DFT results

Cs3Li2GeAsP2 (001) surface in P-1, no. 2, against: water
functional: HSE06, as a correction to r2SCAN+rVV10
ionization potential from the HSE06 hybrid functional: 1.62 eV
electron affinity χ calculated with HSE06: -0.12 eV

UMo6S8 in R-3
functional: r²SCAN
cell volume per atom: 18 A^3/atom

Bi3Sb2Br15 in Cmc21, no. 36, Pb_{Bi}
functional: r2SCAN+rVV10, against HSE06's band edges
dopant acceptor level above the VBM: 0.78 eV
distance of the deepest charge transition level from the closer band edge: 0.78 eV

Be2NiMnAl2O8 in P21/c, no. 14
functional: r2SCAN+U
K0: 223 GPa

Rb2Hf6C3O6 in P21/c, no. 14
functional: r²SCAN
cell volume per atom: 15 A^3/atom

praseodymium ruthenium silicide PrRu2Si2 in Fddd, no. 70, (111) slab
functional: r²SCAN
γ_surf: 1.5 J/m^2

gadolinium bismuth zirconium oxide GdBiZr6O16 in I-4m2, no. 119
functional: HSE
computed VBM–CBM gap: 3.0 eV

magnesium cadmium telluride MgCdTe2 in R-3m, no. 166
functional: r2SCAN+rVV10
K0: 54 GPa

CsAlAs2Se5 in P1, no. 1
functional: r²SCAN
shear elastic modulus: 5 GPa
modulus of elasticity in tension: 13 GPa

scandium carbide Sc3C2 in C2/m, no. 12
functional: r²SCAN
volumetric mass density: 3.30 g/cm^3
energy relative to the most stable decomposition products: 41 meV/atom
E_coh: 6.04 eV per atom
Fermi-level density of states: 0.08 per eV per atom

bismuth nickel oxide Bi2NiO4 in P4/ncc, no. 130, (001) slab, non-spin-polarized
functional: r²SCAN
γ_surf: 0.5 J/m^2

B4As3P (100) surface in Pmn21, no. 31
functional: r²SCAN
γ_surf: 1.4 J/m^2

GaMo3Se3 in P-3
functional: r²SCAN
cell volume per atom: 22 A^3/atom

lithium niobium molybdenum selenide Li3NbMo2Se4 in P-1, no. 2
functional: r2SCANh
cell volume per atom: 18 A^3/atom

thallium copper selenide TlCu2Se2 in I4/mmm, no. 139, (001) slab
functional: RPBE
remark: relaxed again to a volume 9% larger than its try's
oxygen adsorption energy calculated with the RPBE functional: 2.15 eV
RPBE adsorption energy of OOH: 4.45 eV
RPBE adsorption energy difference ΔE_O − ΔE_OOH: -2.30 eV

SrCu2GeSe4 in I222, no. 23
functional: r2SCAN+rVV10
cell volume per atom: 23 A^3/atom

Al5As3Se3 in Pmc21, no. 26, Ge_{As}
functional: the study of a defect (r2SCAN+rVV10, against HSE06's band edges, with one trapped carrier's self-interaction removed)
E_f(defect) at EF = (EV + EC)/2 for the most favorable chemical potentials: 0.73 eV

BiSn4V15O48 in P1
functional: HSE
computed VBM–CBM gap: 3.1 eV

Ra3Ge2Po6 in R-3c, no. 167
functional: r²SCAN
net magnetic moment μ: 0.0 μB per atom

manganese aluminum boride Mn4AlB5 in Cmcm, no. 63
functional: r²SCAN
highest magnetic moment on any atom: 2.63 μB
saturation magnetisation μ_0M_s: 0.00 T
absolute value of the spin polarization at EF: 0.00 %
ferromagnetic stabilization energy relative to the lowest competing magnetic order: -78 meV per magnetic atom

Si3SbAs2 in C2/m
functional: HSE
computed VBM–CBM gap: 1.4 eV

Ga(OH)2F in Cc
functional: r²SCAN
net magnetic moment μ: 0.0 μB per atom

intermetallic Ti6Pd7Al16 in I4mm, no. 107
functional: r²SCAN
computed VBM–CBM gap: 0.0 eV

Mo3Fe3GeP2 in P-62m, no. 189
functional: r²SCAN
net magnetic moment μ: 0.0 μB per atom

zirconium tin silicide Zr2SnSi3 in Cmcm, no. 63
functional: r²SCAN
volumetric mass density: 5.72 g/cm^3
energy relative to the most stable decomposition products: 111 meV/atom
E_coh: 5.31 eV per atom
Fermi-level density of states: 0.38 per eV per atom

intermetallic Ta6AlBi in P4/mmm, no. 123
functional: GGA-PBEsol
net magnetic moment μ: 0.0 μB per atom

manganese cobalt silicide Mn2Co3Si in Cmmm, no. 65
functional: r²SCAN
E_form: -0.3 eV per atom

magnesium orthovanadate (100) surface in P4332, no. 212
functional: r²SCAN
VBM depth below vacuum: 6.7 eV

potassium bismuth sulfide in C2/c, no. 15
functional: GGA-PBEsol
ε_static (point-charge screening): 14.2

HfNbO3N (100) surface in P21, no. 4
functional: r²SCAN
γ_surf: 1.5 J/m^2

Zn2PCl in I-42d, no. 122
functional: r2SCAN+rVV10
shear elastic modulus: 18 GPa
modulus of elasticity in tension: 48 GPa

BiAlO3 in Pmc21
functional: HSE
computed minimum direct band gap: 4.02 eV